First-principles data

## Si in P63/mmc, hexagonal-diamond structure, in tension along [2-1-10], other stresses relaxed
r²SCAN results
ε_trans along [0001] at ε_axial = +26.2%: -4.2 %

## Cu in #225, ordered substitutional alloy with Ni occupying 1/16 of the Cu sites, neutral Cu15Ni cell of symmetry Im-3m, in tension along [110], other stresses relaxed
r²SCAN results
ε_trans (⊥ load, ⊥ [001]) at ε_axial = +10%: 2.5 %

## Mo in #229, ordered substitutional alloy with Si occupying 1/16 of the Mo sites, neutral Mo15Si cell of symmetry Pm-3m, in tension along [100], other stresses relaxed
r²SCAN results
ε_trans along [010] at ε_axial = +15%: -4.6 %

## Ni2Al3 in P-3m1, D513 structure, in tension along [10-10], other stresses relaxed
r²SCAN results
ε_trans along [-12-10] at ε_axial = +15%: -5.6 %
ε_trans along [-12-10] at ε_axial = +17.5%: -6.8 %
ε_trans along [-12-10] at ε_axial = +20%: -8.2 %
ε_trans along [-12-10] at ε_axial = +22.5%: -9.9 %

## TiN in #225, ordered substitutional alloy with B occupying 1/8 of the N sites, neutral Ti8N7B cell of symmetry Fm-3m, in tension along [100], other stresses relaxed
r²SCAN results
ε_trans (⊥ load, ⊥ [010]) at ε_axial = +15%: -2.2 %
ε_trans (⊥ load, ⊥ [010]) at ε_axial = +17.5%: -2.5 %
ε_trans (⊥ load, ⊥ [010]) at ε_axial = +20%: -2.8 %

## AlAs in #216, in tension along [210], other stresses relaxed
r²SCAN results
ε_trans (⊥ load, ⊥ [001]) at ε_axial = +15%: -0.6 %
ε_trans (⊥ load, ⊥ [001]) at ε_axial = +17.5%: -0.4 %
ε_trans (⊥ load, ⊥ [001]) at ε_axial = +20%: -0.1 %
ε_trans (⊥ load, ⊥ [001]) at ε_axial = +22.5%: 0.2 %
ε_trans (⊥ load, ⊥ [001]) at ε_axial = +25%: 0.4 %
ε_trans (⊥ load, ⊥ [001]) at ε_axial = +27.5%: 0.6 %

## NbN in #225, under a constant hydrostatic tension of 2 GPa, in tension along [111], other stresses relaxed, stress and strain counted from the hydrostatic state
r²SCAN results
remark: in r2SCAN the structure is unstable, or nearly so, even before it's strained
ε_trans along [1-10] at ε_axial = +30%: -7.7 %
ε_trans along [1-10] at ε_axial = +32.5%: -8.0 %
ε_trans along [1-10] at ε_axial = +35%: -8.2 %
ε_trans along [1-10] at ε_axial = +37.5%: -8.3 %
ε_trans along [1-10] at ε_axial = +40%: -8.4 %
ε_trans along [1-10] at ε_axial = +42.5%: -8.4 %